crystal, space group, theory, result, experimental value
silver aluminium diselenide (AgAlSe2), P2_12_12_1, r2SCAN meta-GGA, K0 54 GPa, -
rutile SnO2, P42/mnm, Slack's formula on r2SCAN's elastic constants, Slack-model lattice thermal conductivity κL at room temperature 18.2 W/m-K, "thermal conductivity 30.3 W/(m K) (ceramic, 311 K, 98% SnO2, bulk density 6.62 g/cm3)"